Calculated properties

DFT-LDA gives a neutral Ru-on-Li antisite defect in cubic LiRuZn2 (Fm-3m) (cell size N_atoms = 32) a mean density of states in a window of roughly ±0.4 eV centred on E_F of 0.604 states/eV per atom.

SCAN gives trigonal ordered Si0.5Ge0.375Sn0.125 (P3m1) a mean density of states in a window of roughly ±0.4 eV centred on E_F of 0.096 states/eV per atom.